First-principles data

| crystal | symmetry | method | calculated minimum vertical gap between the valence and conduction bands [eV] | calculated E_g^SOC [eV] |
|---|---|---|---|---|
| LuAlSeS2 | R3m | DFT-HSE06 | 3.03 | 2.97 |